Computed values

compound; symmetry; case; theory; result
Ba2SrCaTe4; P2/m; -; HSEsol; "computed largest spacing between adjacent energy levels near the Fermi level 2.195 eV; computed E_gap (HOMO-LUMO) 2.195 eV"
vacancy-ordered double perovskite K2TiCl6; Fm-3m; substitutional Ba impurity at the K site (BaK), 1/8 substitution; r2SCAN+D3(BJ); "total spin magnetic moment of the cell 1 μB; maximum spin magnetic moment on a single atom 0.235 μB"